Calculated properties

Compound & Space group & Case & Method & Remark & Result \\
\hline
marcasite-type FeP$_2$ & - & (101) facet, top layer P, then Fe & r²SCAN & - & outer atoms move out from slab middle (P) -0.13 Å \\
strontium chromium nitride Sr$_3$CrN$_3$ & No. 176 & (10$\bar{1}$1) facet, top layer Sr, then Sr and N & r²SCAN & - & surface energy 0.82 J/m2 \\
GdCu$_2$Sn$_2$ intermetallic & No. 129 & (001) facet, top layer Gd, then Sn & r²SCAN & - & work function 3.05 eV \\
RhTe$_6$I$_3$ & No. 167 & substitutional F impurity at the I site ($\mathrm{F_{I}}$), in equilibrium with the competing phases the host would decompose into & r²SCAN+rVV10 with HSE06 band edges & - & formation energy with Fermi level at valence band top (charge +2) 0.98 eV; formation energy with Fermi level at valence band top (charge 0) 0.64 eV; formation energy with Fermi level at valence band top (charge -1) 2.44 eV; formation energy with Fermi level at valence band top (charge -2) 3.46 eV \\
copper niobium oxide Cu$_3$NbO$_4$ & No. 121 & (101) facet, top layer half a layer of Cu, then O & r²SCAN & - & tensile surface stress averaged over directions -0.7 N/m \\
beryllium zinc tin arsenide BeZnSn$_2$As$_4$ & No. 121 & (101) facet, top layer half a layer of Sn, then As & r²SCAN & - & mean surface energy 0.85 J/m²; mean tensile surface stress averaged over directions 0.9 N/m \\
RbLaW2O8 & C2/m & V on W's site, site 4i at 0.3 0 0.07 & r²SCAN with HSE06 band edges & - & zero phonon line (electron capture at charge 0) 4.05 eV; relaxation energy (electron capture at charge 0) 0.91 eV; mean phonon energy (electron capture at charge 0) 61 meV; lower bound on the Huang Rhys factor (electron capture at charge 0) 14.9; classical barrier to nonradiative capture (electron capture at charge 0) 2.72 eV; emission peak if radiative (electron capture at charge 0) 3.15 eV \\
magnesium oxide MgO & - & interstitial Al atom ($\mathrm{Al_{i}}$) & HSE & further charges may be stable & emission width at 300 K (hole capture at charge +2) 0.98 eV \\
NASICON-type MnTi$_4$P$_6$O$_{24}$ & - & (0001) facet, top layer Ti, then 3 O, from the bulk band edges & HSE & - & ionization energy 9.08 eV \\
Ag2Al2Te3Se & C2 & Se on Al's site & r²SCAN+rVV10 with HSE06 band edges & - & zero phonon line (electron capture at charge 0) 1.22 eV; relaxation energy (electron capture at charge 0) 0.35 eV; mean phonon energy (electron capture at charge 0) 20 meV; lower bound on the Huang Rhys factor (electron capture at charge 0) 17.4; classical barrier to nonradiative capture (electron capture at charge 0) 0.53 eV; emission peak if radiative (electron capture at charge 0) 0.86 eV \\
CaPt$_4$Au intermetallic & No. 216 & (110) facet, top layer CaPt$_2$Au, then 2 Pt & r²SCAN & - & work function 4.17 eV \\
orthorhombic Nb$_2$Bi$_2$SrO$_9$ & - & substitutional F impurity at the O site ($\mathrm{F_{O}}$), lattice site 4a (0 0.3 0.46), growth environment most favourable for its incorporation & r²SCAN with HSE06 band edges & further charges may be stable & formation energy with Fermi level in mid gap -0.68 eV \\
Bi$_3$SbGeTe$_7$ & No. 164 & randomly mixed alloy & r²SCAN+rVV10 & - & formation energy -0.20 eV/atom \\
scheelite-type NbDyO$_4$ & - & O vacancy ($\mathrm{V_{O}}$), at the allowed chemical potentials that minimize its formation energy & r²SCAN with HSE06 band edges & further charges may be stable & formation energy with Fermi level in mid gap -0.06 eV \\
strontium calcium chromium fluoride SrCaCrF$_7$ & No. 62 & (100) facet, top layer F, then CaF$_4$, from the bulk band edges & HSE & - & ionization energy 8.57 eV \\
zinc telluride ZnTe & - & substitutional N impurity at the Te site adjacent to a substitutional N impurity at the Te site ($\mathrm{N_{Te}}$–$\mathrm{N_{Te}}$) & r²SCAN & - & binding energy (positive if they attract) (N_Te(-1) + N_Te(-1) → N_Te–N_Te(-2)) -0.63 eV \\
zinc aluminum oxide ZnAl$_{10}$O$_{16}$ & No. 160 & substitutional Mg impurity at the Al site ($\mathrm{Mg_{Al}}$), lattice site 3a (0 0 0.62), growth environment most favourable for its incorporation & r²SCAN with HSE06 band edges & further charges may be stable & formation energy with Fermi level in mid gap -1.00 eV \\
GaAl3N4 & P-43m & - & r²SCAN & - & nearest neighbours (Al–N) 1.89 Å; nearest neighbours (Ga–N) 1.95 Å \\
beta-Si$_3$N$_4$ & No. 176 & substitutional P impurity at the N site ($\mathrm{P_{N}}$), 6h position, fractional coordinates 0.33, 0.3, 0.25 & DD-RSH-CAM & - & zero phonon line (electron capture at charge +1) 5.37 eV; relaxation energy (electron capture at charge +1) 1.19 eV; mean phonon energy (electron capture at charge +1) 65 meV; lower bound on the Huang Rhys factor (electron capture at charge +1) 18.3; classical barrier to nonradiative capture (electron capture at charge +1) 3.70 eV; emission peak if radiative (electron capture at charge +1) 4.19 eV \\
sulvanite-type VCu$_3$Se$_4$ & - & substitutional Mo impurity at the vanadium site ($\mathrm{Mo_{V}}$) & r²SCAN with HSE06 band edges & further charges may be stable & zero phonon line (hole capture at charge 0) 1.04 eV; relaxation energy (hole capture at charge 0) 0.05 eV; emission peak if radiative (hole capture at charge 0) 0.99 eV; emission width at 300 K (hole capture at charge 0) 0.12 eV \\
Sc$_{3.75}$Al$_{0.25}$C$_3$ & No. 220 & randomly mixed alloy & r²SCAN & - & volume 13.2 Å³/atom \\
SnTiCa$_2$Si$_2$O$_{10}$ & No. 2 & Sn vacancy ($\mathrm{V_{Sn}}$) & r²SCAN with HSE06 band edges & - & unpaired electrons (charge -2) 0.00; unpaired electrons (charge -3) 1; unpaired electrons (charge -4) 0.00 \\
pyrite-type PtP$_2$ & No. 205 & substitutional S impurity at the P site ($\mathrm{S_{P}}$) & r²SCAN with HSE06 band edges & further charges may be stable & unpaired electrons (charge +1) 0.00; unpaired electrons (charge 0) 1 \\
Ag2SnTeS2 & Imm2 & neutral Te vacancy, Te-rich & r²SCAN+rVV10 & - & formation energy 1.62 eV \\